First-principles data

| Crystal | Symmetry | System | Method | Remark | Result |
|---|---|---|---|---|---|
| gas-phase reaction Mg(SiMe3)Cl → MgCl + SiMe3 | - | - | PBE0-D3(BJ) | not checked against measurements | bond dissociation enthalpy at 298 K 224.4 kJ/mol; reaction entropy at 298 K and 1 bar 156 J/(mol K) |
| the reaction Mo(CO)* → Mo* + CO* on Mo(110) | - | - | rev-vdW-DF2 | this method puts whole depositions too far uphill | reaction energy (each species adsorbed separately) 0.20 eV |
| a free-standing (100) film of 6 cation layers cut from rutile (P42/mnm) TiO2 | - | 2×2 cell, with 2 × (O added as a peroxide) on each face per 54 Å² cell | r2SCAN on r2SCAN+rVV10 geometries | not checked against measurements; these methods wrongly put other TiO2 phases below rutile | energy relative to the bulk rutile (P42/mnm) phase and free O2 at 0 K 330.9 meV per cation |
| CSi | F-43m, No. 216 | substitutional S on the C site at the (111) intrinsic stacking fault, charge 0, relative to its site in the bulk | HSE06 on r2SCAN geometries (VASP) | not checked against measurements; the charge may not stay on the guest | site energy (0.3 Å from the fault's middle towards the anion face, in hexagonal stacking) 0.865 eV; site energy (2.2 Å from the fault's middle towards the cation face, in hexagonal stacking) 0.537 eV; site energy (4.7 Å from the fault's middle towards the cation face, in cubic stacking) 0.205 eV |
| polar orthorhombic (Pca21) Hf0.5Zr0.5O2 with Zn on 3.12% of the cation sites and compensating vacancies on 1.56% of the O sites | - | stress-free, one quasi-random Zr16Hf15ZnO63 cell | HSE06 | - | mean static permittivity (at fixed strain) 22.8; static permittivity along the long axis a (at fixed strain) 19.6; static permittivity along b (at fixed strain) 24.2; static permittivity along the polar axis c (at fixed strain) 24.5 |
| clean c-TaN(100) with a distorted structure | - | C atom (bonded to 2 O and C, and to N of the surface) of intact adsorbed acetic acid, coverage 0.65 per nm² | PBEsol ΔSCF on r2SCAN+rVV10 geometries | not checked against measurements; the thin slab distorts; the surface is metastable, as it has a lower form; the slab is probably too thin, so it may be 0.4 eV off; at best metastable, as a reacted form is lower | core-level C 1s binding-energy shift (relative to C bonded to 2 O and C in gaseous AcOH, after adding the adsorbate-free surface's work function) -2.88 eV |
| first saddle point on the pathway for aqueous-phase Si–N cleavage by H₃PO₄ in a Si(NH₂)₃–NHSiH₃ cluster representing silicon nitride | - | 3 further explicit waters, etchant at 1 mol/L, associative path; at this point: Si-O forms | ωB97M-V/SMD//B3LYP-D4 | - | Si-N Wiberg bond order (bond to the leaving group) 0.82; intrinsic atomic orbital charge on the central Si 1.74 e; intrinsic atomic orbital charge on the leaving N -1.17 e; Si-O Wiberg bond order (forming bond) 0.19 |
| HfO₂(-111) (monoclinic, hydroxylated, 2.3 terminal OH nm⁻² + 2.3 bridging OH nm⁻²) | - | Zr atom (bonded to 3 N and 5 C) of intact adsorbed ZrCp(NMe2)3, coverage 0.76 per nm² | r2SCAN+rVV10 | - | shortest bond length Zr-N 2.05 Å; longest bond length Zr-N 2.27 Å; shortest bond length Zr-C 2.53 Å; longest bond length Zr-C 2.56 Å; height above the adsorbate-free surface's top heavy atom 2.5 Å |